Calculations on AlGaTh (#187) with r²SCAN yield a colour CIELAB (L*) of 79, a colour CIELAB (a*) of 4, a colour CIELAB (b*) of 1 and a colour CIELAB (C*) of 4.

Calculations on Ca<sub>5</sub>CdCu<sub>2</sub> (#140) with r²SCAN yield a colour CIELAB (L*) of 88, a colour CIELAB (a*) of -1, a colour CIELAB (b*) of 5 and a colour CIELAB (C*) of 5.

Calculations on Zr5CN4 (R-3m) with r²SCAN yield a colour CIELAB (L*) of 89, a colour CIELAB (a*) of -1, a colour CIELAB (b*) of 49 and a colour CIELAB (C*) of 49.

With r²SCAN, we obtain for FeMnPd<sub>6</sub> (#123) a colour CIELAB (L*) of 81, a colour CIELAB (a*) of 2, a colour CIELAB (b*) of -4 and a colour CIELAB (C*) of 4.

Calculations on Mn<sub>2</sub>MoTa<sub>3</sub> (#123) with r²SCAN yield a colour CIELAB (L*) of 81, a colour CIELAB (a*) of -1, a colour CIELAB (b*) of 0.00 and a colour CIELAB (C*) of 1.

With r²SCAN, we obtain for Al<sub>2</sub>Ni<sub>6</sub>Tm<sub>3</sub> (#229) a colour CIELAB (L*) of 85, a colour CIELAB (a*) of -2, a colour CIELAB (b*) of 10 and a colour CIELAB (C*) of 10.

Calculations on Sc2Ru3Si (P63/mmc) with r²SCAN yield a colour CIELAB (L*) of 82, a colour CIELAB (a*) of -1, a colour CIELAB (b*) of 0.00 and a colour CIELAB (C*) of 1.

Calculations on La<sub>4</sub>PTe<sub>3</sub> (#139) with r2SCAN+rVV10 yield a colour CIELAB (L*) of 51, a colour CIELAB (a*) of -4, a colour CIELAB (b*) of -4 and a colour CIELAB (C*) of 5.